Simulation summary

At the PBE+D3(BJ) level, an ultrathin sheet of indium oxybromide [Pmmn] (1 layer) (remark: doubtful) shows a hole mass (harmonic mean over directions) of 1.321 m_e.

According to GLLB-SC, CsPbI₂Br perovskite [P4/mmm] has a hole mass (harmonic mean over directions) of 0.179 m_e.

At the PBE level, TiGeN₂O [Cc] shows a hole mass (harmonic mean over directions) of 1.936 m_e.

At the rVV10 level, an ultrathin sheet of Sn₂PtS₃Se₃ [Cm] (1 layer) shows a hole mass (harmonic mean over directions) of 0.419 m_e.

According to PBEsol, MgCdZn6O8 [Imm2] has a hole mass (harmonic mean over directions) of 0.572 m_e and an energy of mixing from MgZn3O4 and CdZn3O4 in the Amm2 structure of 1.207 meV/atom.

According to PBE+D3(BJ), a sheet of InTe [R3m] (3 layers) has a hole mass (harmonic mean over directions) of 0.883 m_e.

According to LDA, Ge₄S₂SeTe [Pm] (remark: doubtful: the gap is so narrow that the bands may be inverted) has a hole mass (harmonic mean over directions) of 0.197 m_e.

According to PBE, SiGe₃N₄O₂ [P1] (remark: doubtful) has a hole mass (harmonic mean over directions) of 2.565 m_e.